InGaZnO<sub>4</sub> with an amorphous structure, O atom (bonded to 1 Ga and 3 Zn; 3.55 Å from the defect) at an O vacancy (charge +2; the missing O was bonded to 1 In, 1 Ga and 2 Zn; nearest metals Ga at 2.0 Å, Zn at 2.1 Å, Zn at 2.2 Å, In at 2.4 Å and Ga at 3.5 Å) / LAK on r2SCAN geometries (remark: such values missed their lab check; a learned potential made the glass) / ¹⁷O quadrupolar coupling constant C_Q -2.43 MHz
a-In–Ga–Zn–O with cation ratio In:Ga:Zn = 2:1:1, O atom (bonded to 1 In and 3 Zn; 3.39 Å from the defect) at interstitial H (charge +1; as a hydroxyl; nearest metals Ga at 2.5 Å, Zn at 2.6 Å, In at 2.7 Å, Zn at 2.8 Å and In at 3.0 Å) / LAK on r2SCAN geometries (remark: such values missed their lab check; a learned potential made the glass; includes a lasting rearrangement of the glass) / ¹⁷O quadrupolar coupling constant C_Q 0.87 MHz